Within transition-state theory on HSE06-D3(BJ)//r2SCAN+rVV10, the reaction N-H* + HfCl4 → N-HfCl3* + HCl at a full inhibitor layer of butanethiol (bound by BuSH + NH2* → C4H9S* + NH3; 3.8 per nm²), less one molecule per cell, on aminated monoclinic HfO₂(001) with 3.8 × 10¹⁴ cm⁻² bridging NH₂ and 3.8 × 10¹⁴ cm⁻² bridging OH (in-plane cell area 1.06 nm², pressure of the gas 10 Pa) (remark: not checked against measurements; an unconfirmed saddle; the slab has a lower form; with estimated vibrations) is found to have a log10 of net reaction events per site per second at 150 °C, disregarding competing reactions of -13.6, a log10 of net reaction events per site per second at 250 °C, disregarding competing reactions of -8.5 and a log10 of net reaction events per site per second at 350 °C, disregarding competing reactions of -5.1.